Calculations on Cr2FeSe4 (001) (C2/m) (top layer Se, then Cr, from the bulk band edges) with HSE06 yield a surface EA of 4.45 eV.
Calculations on Ir2Y5O12 (001) (C2/m) (top layer Y, then 2 O, from the bulk band edges) with HSE06 yield a surface EA of 1.44 eV.